First-principles data

Formula; Symmetry; Case; Functional; Remark; Axial ⁹¹Zr hyperfine coupling b (A∥ = a + 2b) [MHz]
m-ZrO2; -; Cl-Ca pair (Cl_O–Ca_Zr), charge 0, spin 1/2, on the O site with 3 Zr at a mean 2.09 Å, about C1 symmetry, nucleus: Zr with 7 O at 2.05 to 2.25 Å, 4.5 Å from the atom with the most spin; DFT-HSE06; "this charge is never the stable one; the isotropic part lacks core polarization"; -1.62
o-HfO2; Pca2_1; Zr-Ta pair (Zr_Hf–Ta_Hf), charge 0, spin 1/2, about C1 symmetry, nucleus: Zr with 7 O at 2.04 to 2.28 Å, part of the defect, 3.77 Å from the atom with the most spin; DFT-HSE06; "hardly checked against measurements for such a metal; the electron may be partly the host's own; the isotropic part lacks core polarization"; 0.55
ordered Hf0.5Zr0.5O2; Pc; W-N pair (W_Hf–N_O), polar orthorhombic phase, Hf and Zr in alternate (001) planes, charge -1, spin 1, on the O site with 2 Hf and 2 Zr at a mean 2.19 Å, about C1 symmetry, nucleus: Zr with 6 O at 2.07 to 2.27 Å and 1 N at 2.09 Å, 3.4 Å from the atom with the most spin; DFT-HSE06; "hardly checked against measurements for such a metal; the isotropic part lacks core polarization"; 0.43
zircon-type ZrSiO4; -; O vacancy (V_O), charge +1, spin 1/2, about Cs symmetry, nucleus: Zr with 7 O at 2.08 to 2.23 Å, 3.13 Å from the atom with the most spin; r2SCAN on HSE06 geometries; "this charge is never the stable one; the isotropic part lacks core polarization; in a test radical the isotropic part was over 25% off the all-electron value"; -2.52
A-type La2O3; -; Zr-Hf pair (Zr_La–Hf_La), charge +1, spin 1/2, about Cs symmetry, nucleus: Zr with 5 O at 2.05 to 2.16 Å, part of the defect and with the most spin; DFT-HSE06; "this charge is never the stable one; the isotropic part lacks core polarization"; -7.33
β-Ga2O3; C2/m; Fe on Ga's site next to Zr on Ga's site, charge +1, spin 5/2, on the Ga site with 6 O at a mean 2.00 Å and the Ga site with 6 O at a mean 2.00 Å, about C1 symmetry, nucleus: Zr with 6 O at 2.01 to 2.17 Å, part of the defect, 3.13 Å from the atom with the most spin; r2SCAN on HSE06 geometries; "hardly checked against measurements for such a metal; the isotropic part lacks core polarization; in a test radical the isotropic part was over 25% off the all-electron value"; -0.23
wurtzite AlN; -; Zr-Mg pair (Zr_Al–Mg_Al), charge +1, spin 1/2, about Cs symmetry, nucleus: Zr with 5 N at 2.03 to 2.91 Å, part of the defect, 5.03 Å from the atom with the most spin; r2SCAN on HSE06 geometries; "rough, as it's sensitive to the k-mesh; the isotropic part lacks core polarization; in a test radical the isotropic part was over 25% off the all-electron value"; -0.92
C; Fd-3m; Zr on C's site, charge -1, spin 1/2, about D2d symmetry, nucleus: Zr with 12 C at 1.93 to 2.60 Å, part of the defect and with the most spin; DD-PBE0 on HSE06 geometries; "hardly checked against measurements for such a metal; the orbital term is left out, and may be large; the isotropic part lacks core polarization"; 14.4